* sublimation 1/2 La2(C5H4Me)4(OiPr)2(s) → LaC15H21O(g), molecular crystal, SG P21/c, 2 f.u./primitive cell, hypothetical packing modeled on the Y analog: PBE0-D4//rev-vdW-DF2 (remark: the same calculation in rev-vdW-DF2 missed its lab check on differences between like compounds) static sublimation energy without vibrational contributions 183.9 kJ mol⁻¹, heat of sublimation at 298 K (approximated as static energy − 2RT) 179.0 kJ mol⁻¹
* sublimation Nb2(C3H9NSi)2(NMe2)6(s) → Nb2(C3H9NSi)2(NMe2)6(g) (C3H9NSi has SMILES C[Si](C)(C)[N-2]), molecular crystal, SG P-1, 6 f.u./primitive cell, hypothetical packing modeled on the Ta analog: r²SCAN-D4//rev-vdW-DF2 (remark: the same calculation in rev-vdW-DF2 missed its lab check on differences between like compounds) static sublimation energy without vibrational contributions 121.1 kJ mol⁻¹, heat of sublimation at 298 K (approximated as static energy − 2RT) 116.1 kJ mol⁻¹, D4 term of the sublimation energy excluding zero-point and thermal effects 88.6 kJ mol⁻¹
* solid Al2Cu2(OiPr)10, molecular crystal, space group P21/c, 2 formula units per primitive cell, an ordered model of a disordered crystal: r²SCAN+rVV10//rev-vdW-DF2 (remark: the same calculation in rev-vdW-DF2 missed its lab check on differences between like compounds) static sublimation energy without vibrational contributions 199.5 kJ mol⁻¹, heat of sublimation at 298 K (approximated as static energy − 2RT) 194.6 kJ mol⁻¹
* sublimation 1/2 Y2(C2H12B2N)6(s) → YB6C6H36N3(g) (C2H12B2N has SMILES [BH3-][N+]([BH3-])(C)C), molecular crystal, space group Pna2_1, Z = 4: rev-vdW-DF2 (remark: this method missed its lab check on differences between like compounds; this functional's sublimation energies depend on the pseudopotentials) static sublimation energy without vibrational contributions 122.9 kJ mol⁻¹, heat of sublimation at 298 K (approximated as static energy − 2RT) 118.0 kJ mol⁻¹
* solid Ru(C11H19Si)2 (C11H19Si has SMILES CC1(C)C=C[C-]([Si](C)(C)C)C=C1), molecular crystal, space group P21/c, 8 formula units per primitive cell, hypothetical packing copied from the Fe analogue: r²SCAN+rVV10//rev-vdW-DF2 (remark: the same calculation in rev-vdW-DF2 missed its lab check on differences between like compounds) static sublimation energy without vibrational contributions 118.8 kJ mol⁻¹, heat of sublimation at 298 K (approximated as static energy − 2RT) 113.9 kJ mol⁻¹
* solid Ga(C14H23N2O2)(Me)2 (C14H23N2O2 has SMILES CC(C1=NC(C(C)C)CO1)=C1[N-]C(C(C)C)CO1), molecular crystal, space group P212121, 8 formula units per primitive cell, hypothetical packing copied from the Al analogue: PBE0-D4//rev-vdW-DF2 (remark: the same calculation in rev-vdW-DF2 missed its lab check on differences between like compounds) static sublimation energy without vibrational contributions 105.3 kJ mol⁻¹, heat of sublimation at 298 K (approximated as static energy − 2RT) 100.4 kJ mol⁻¹, D4 term of the sublimation energy excluding zero-point and thermal effects 114.2 kJ mol⁻¹